DFT results

Calculations on hafnium zirconium ruthenium antimonide (HfZrRu2Sb2) in #115 (+2.4% axial strain in the [110] direction) with MACE-MPA-0 (machine-learned potential) yield a lowest optical phonon at the zone centre (negative if imaginary) of 91.29 cm⁻¹. Calculations on TlHF2 in #166 with vdW-DF3-opt2 yield a lowest optical phonon at the zone centre (negative if imaginary) of 85.04 cm⁻¹. With GGA-PBEsol, we obtain for the Ta-Cu compound TaCu2 in #191 a lowest optical phonon at the zone centre (negative if imaginary) of 101.5 cm⁻¹, a resistivity from phonons at 300 K (in the basal plane) of 38.61 μΩ cm, a resistivity from phonons at 300 K (along c) of 4.688 μΩ cm, an electron-phonon coupling constant λ of 0.245 and an electrons' mean free path at 300 K of 11.59 nm. With MACE-MPA-0 (machine-learned potential), we obtain for hafnium tungsten nitride (Hf2W2N3) in #44 a lowest optical phonon at the zone centre (negative if imaginary) of 65.15 cm⁻¹. With GGA-PBEsol, we obtain for Cd2MgSTe2 in #156 a lowest optical phonon at the zone centre (negative if imaginary) of 27.40 cm⁻¹, a mean lattice thermal conductivity at 300 K of 4.124 W/(m K), a lattice thermal conductivity across the c axis at 300 K of 4.257 W/(m K), a lattice thermal conductivity along the c axis at 300 K of 3.858 W/(m K) and a mean lattice thermal conductivity at 300 K with a single isotope of each element of 4.195 W/(m K). Calculations on MnAlSn in Pnma (+1.6% biaxial strain in the (001) plane) with GGA-PBEsol yield a lowest optical phonon at the zone centre (negative if imaginary) of 94.56 cm⁻¹. Calculations on barium cadmium bismuth antimonide (Ba2Cd6BiSb) in #38 (in the Ba2In6BiSb lattice) with GGA-PBEsol yield a lowest optical phonon at the zone centre (negative if imaginary) of 34.38 cm⁻¹. With SevenNet-l3i5 (machine-learned potential), we obtain for Ag2CuGeS4 in #82 a lowest optical phonon at the zone centre (negative if imaginary) of 28.85 cm⁻¹. With GGA-PBEsol, we obtain for monoclinic gallium(III) sulfide (pressure: 2 GPa) a lowest optical phonon at the zone centre (negative if imaginary) of 67.19 cm⁻¹, a mean electronic relative permittivity of 6.587 and a long-wavelength refractive index (mean over directions) of 2.567. When Ga2S3 (γ, F-43m) at ambient pressure is measured, the electronic permittivity is 5.8 (298 K, infrared reflectivity). Calculations on In2TeSSe in #9 with GGA-PBEsol yield a lowest optical phonon at the zone centre (negative if imaginary) of 29.89 cm⁻¹, a mean electronic relative permittivity of 6.193 and a long-wavelength refractive index (mean over directions) of 2.489. Calculations on iron tin germanide (Fe6SnGe) in #123 (in the Fe6AlGe lattice) with GGA-PBEsol yield a lowest optical phonon at the zone centre (negative if imaginary) of 133.8 cm⁻¹. Calculations on the Ba-Rh-Ga compound BaRhGa in #129 with MACE-MPA-0 (machine-learned potential) (remark: doubtful: it relaxed to a cell whose proportions differ from the given one's by over 8%) yield a lowest optical phonon at the zone centre (negative if imaginary) of 55.11 cm⁻¹.